Si vacancy close to the SiO₂/strained Si₀.₇₅Ge₀.₂₅(001) interface (in-plane lattice constant of Si), 3.3 Å into the Si0.75Ge0.25 from interface 2, at a site bonded to 1 Ge + 3 Si
functional: TASK
remark: one site in one model; one charge is only metastable; a nearby site is lower; a lower state of another sort isn't counted; not converged with the cell's size; the same calculation in HSE06 missed its lab check
transition level above valence band of Si0.75Ge0.25 (+1/0): -0.39 eV